First-principles data

Crystal  Theory  Remark  Result
orthorhombic SrZnO₂(100) with an orthorhombic Ca₃GeO(110) overlayer  r²SCAN+rVV10  -  work of separation W_sep 1.83 J m⁻²; smallest cross-interface atomic separation 1.95 Å; dipole-induced potential shift at the interface 2.03 eV
orthorhombic OsP₂(010) with a trigonal ZrSe₂(0001) overlayer  r²SCAN+rVV10  -  work of separation W_sep 0.486 J m⁻²; smallest cross-interface atomic separation 2.33 Å; dipole-induced potential shift at the interface 0.321 eV
fcc Al(111) with a cubic Ni₃Ge(111) overlayer  r²SCAN+rVV10  -  work of separation W_sep 3.22 J m⁻²; smallest cross-interface atomic separation 2.35 Å; contact potential 1.00 eV
kesterite Cu₂ZnSnS₄(100) with a tetragonal SrTiN₂(001) overlayer  r²SCAN+rVV10  -  work of separation W_sep 0.659 J m⁻²; smallest cross-interface atomic separation 2.95 Å; dipole-induced potential shift at the interface -2.26 eV
cubic TaN(100) with a delafossite PtCoO₂(112̄0) overlayer  r²SCAN+rVV10  -  work of separation W_sep 3.02 J m⁻²; smallest cross-interface atomic separation 2.01 Å; contact potential 1.80 eV
orthorhombic BaSiO₃(001) with an orthorhombic InGaN₂(010) [wurtzite (10-10)] overlayer, lattice match 2  r²SCAN+rVV10  -  work of separation W_sep 1.43 J m⁻²; smallest cross-interface atomic separation 2.16 Å; dipole-induced potential shift at the interface 1.69 eV
W(110)/La-terminated La₂SiO₅(010) (X1 oxyorthosilicate structure) interface  r²SCAN+rVV10  this method failed a lab check: a work of adhesion's change between two substrates  work of separation W_sep 1.33 J m⁻²; work of adhesion (limited to the metal's work of cohesion) 1.33 J m⁻²; Young's contact angle 131 degrees
orthorhombic BaPd(010) with a hexagonal Be(0001) overlayer  r²SCAN+rVV10  -  work of separation W_sep 1.36 J m⁻²; smallest cross-interface atomic separation 3.04 Å; contact potential 3.30 eV
tetragonal LaCuOS(001) with a cubic PbSe(100) overlayer  r²SCAN+rVV10  -  work of separation W_sep 0.926 J m⁻²; smallest cross-interface atomic separation 2.41 Å; dipole-induced potential shift at the interface -0.294 eV
Ir(111)/LaScO₃(100) (orthorhombic perovskite structure) interface  r²SCAN+rVV10  this method failed a lab check: a work of adhesion's change between two substrates  work of separation W_sep 1.65 J m⁻²; work of adhesion (limited to the metal's work of cohesion) 1.65 J m⁻²; Young's contact angle 116 degrees
cubic PbS(110) with a cubic CdS(110) overlayer, lattice match 2  r²SCAN+rVV10  -  work of separation W_sep 0.883 J m⁻²; smallest cross-interface atomic separation 2.57 Å; dipole-induced potential shift at the interface 0.691 eV
rhombohedral Bi₂Te₃(0001) with a tetragonal Ir₃Si(001) overlayer  r²SCAN+rVV10  this method failed a lab check: work of separation  work of separation W_sep 2.46 J m⁻²